First-principles data

P on Si's site next to P on Si's site in α-quartz SiO2 (P3221) (net spin 1 μB at charge -1 and 0 μB at charge -2, in a metastable form at charge -1) was studied in HISS (remark: one charge is never the lowest (negative U); one vibration describes it poorly; such values missed their lab check), where its Huang Rhys factor (charge -1, from the geometry of charge -2) equals 79, its effective phonon energy (charge -1, along the -1/-2 configuration coordinate) equals 20 meV, its Huang Rhys factor (charge -2, from the geometry of charge -1) equals 70, its effective phonon energy (charge -2, along the -1/-2 configuration coordinate) equals 25 meV and its emission width at 0 K (hole capture at charge -2) equals 0.56 eV.